{"formula": "Zn4HgCdMg6O12", "sg": "P1", "xc": "SevenNet-l3i5+D3(BJ) (machine-learned potential)", "G_VRH [GPa]": 34.30, "Young's modulus (Voigt–Reuss–Hill average) [GPa]": 93.75, "highest zone-center phonon frequency of the computed cell [cm-1]": 599.2, "ΔH_mix relative to Mg3CdZn2O6 (P1) and Mg3HgZn2O6 (P1) [meV per atom]": 0.320}